Simulation summary

crystal & case & method & remark & +1/0 transition energy with respect to the valence-band top of monoclinic HfO$_2$ [eV] & 0/-1 transition energy with respect to the valence-band top of monoclinic HfO$_2$ [eV] \\
\hline
an O vacancy with Mg in place of Hf beside it near the interface of monoclinic HfO2(001) on amorphous SiO2 & 0.2 Å into the monoclinic HfO2 from interface 1 & HISS & one site in one model; a metastable level in HSE06; a nearby site is lower; a lower state of another sort isn't counted; the same calculation in HSE06 missed its lab check & 1.39 & 4.83 \\